Simulation summary

Compound, Space group, Theory, Result
Y2AgZn3Al4, P-4m2, DFT-r2SCAN, volume 19 Å³ per atom
EuPd2Bi2, P4/nmm, r2SCAN+rVV10, states at the Fermi level 0.53 per eV per atom